Calculated properties

[r2SCAN+rVV10 on rev-vdW-DF2 geometries] one Au atom on a perfect, vacancy-free 1H-NbS2 ML sheet (freestanding) (remark: not checked against measurements; noisy, as this method makes the sheet falsely magnetic): out-of-plane migration barrier through the layer from the landing site = 3.10 eV
[r2SCAN+rVV10] one Ta atom on free-standing monolayer 1H-MoS2 with Re in place of one Mo (remark: not checked against measurements): out-of-plane migration barrier through the layer from the landing site = 2.86 eV